DFT results

## LaSH (space group P-6m2)
PBEsol results
hole effective mass (harmonic mean over directions): 0.405 mₑ
Hill shear modulus: 54.54 GPa
aggregate Young's modulus Y (VRH): 135.3 GPa
elastic stiffness constant C11: 171.7 GPa
elastic stiffness constant C12: 61.83 GPa

## Mg2SiGeO6 (space group P1)
PBEsol results
remark: doubtful: it relaxed to a cell whose proportions differ from the given one's by over 8%
hole effective mass (harmonic mean over directions): 1.456 mₑ

## N (space group C2/m), at 1 GPa
GLLB-SC results
remark: doubtful: the differences between the cells may be largely numerical noise or rounding
hole effective mass (harmonic mean over directions): 5.101 mₑ

## Na6AsPS8 (space group Pm)
SG4 results
remark: doubtful
hole effective mass (harmonic mean over directions): 4.784 mₑ

## C12H16CdN2S8 (space group C2/m), +0.8% biaxial strain in the (010) plane
rVV10 results
remark: doubtful
hole effective mass (harmonic mean over directions): 2.375 mₑ

## PdSiS (space group Pca21)
r2SCAN results
hole effective mass (harmonic mean over directions): 0.401 mₑ
Hill shear modulus: 67.70 GPa
aggregate Young's modulus Y (VRH): 172.2 GPa
ν (Hill average): 0.272
longitudinal acoustic velocity (polycrystalline average): 6.208 km s⁻¹

## CSe (space group Pnma), at 1 GPa
HSE06+D3 results
hole effective mass (harmonic mean over directions): 2.267 mₑ

## Sr2NH (space group Fd-3m), on the lattice of Sr2NF
r2SCAN+D3(BJ) results
hole effective mass (harmonic mean over directions): 4.554 mₑ

## Li2BeSnSe4 (space group I-4), at 1.5 GPa
PBEsol results
hole effective mass (harmonic mean over directions): 0.505 mₑ

## SrPtF6 (space group Fm-3m)
HSE06 results
remark: doubtful
hole effective mass (harmonic mean over directions): 6.004 mₑ

## Sn2TiO4 (space group P42/mbc), +3% uniaxial strain along [110], other dimensions held
PBEsol results
hole effective mass (harmonic mean over directions): 0.805 mₑ
strain energy: 4.525 meV per atom
uniaxial stress σ (positive in tension): 3.435 GPa

## CeNF (space group R-3m), +5.4% shear strain between [1-100] and [0001]
PBEsol results
remark: doubtful
hole effective mass (harmonic mean over directions): 1.403 mₑ

## K4OBr2 (space group I4/mmm), +3% uniaxial strain along [110]
vdW-DF-cx results
remark: doubtful
hole effective mass (harmonic mean over directions): 1.567 mₑ

## gold scandium oxide (AuScO2) (space group R-3m)
mBJ results
hole effective mass (harmonic mean over directions): 0.493 mₑ

## Sn2SeTe, 2D slab, +2% biaxial strain in its plane
PBEsol results
hole effective mass (harmonic mean over directions): 0.141 mₑ
strain energy: 6.696 meV per atom
mean in-plane 2D stress (positive = tensile): 1.056 N/m

## GaB2N2P (space group P3m1)
PBEsol results
remark: doubtful: the gap is so narrow that the bands may be inverted
hole effective mass (harmonic mean over directions): 0.380 mₑ